- Mn₂VGe [No. 123]: OFR2 volume 11.7 Å³ per atom
- GaAlZn₄O₇ [No. 194]: SevenNet-0 (machine-learned potential) volume 11.4 Å³ per atom